* Ge4H4Se in Pm: optB86b-vdW mass per unit volume 3.52 g/cc